Calculated properties

rutile GeO2 (P42/mnm) with Zr on 2.08% of the Ge sites (7.5×10²⁰ cm⁻³), periodic array of neutral dopants, at the undoped r2SCAN lattice, no spin-orbit coupling
functional: r2SCAN
remark: not checked against measurements
mean energy of the third-lowest Zr d level in the conduction band (above the valence band edge): 5.54 eV
bottom of the third-lowest Zr d level in the conduction band (above the valence band edge): 5.41 eV
top of the third-lowest Zr d level in the conduction band (above the valence band edge): 5.74 eV
filling of the third-lowest Zr d level in the conduction band: 0.0 %
share on Zr of the third-lowest Zr d level in the conduction band: 68 %